DFT results

## dissociative electron ionisation of an isolated GeH<sub>2</sub>(NH<sub>2</sub>)<sub>2</sub> molecule giving neutral GeH(NH<sub>2</sub>)<sub>2</sub>, H⁺ and 2 outgoing electrons
CCSD(T)//ωB97X-D3(BJ) results
remark: not checked against measurements
E<sub>th</sub> (thermochemical, 0 K): 17.11 eV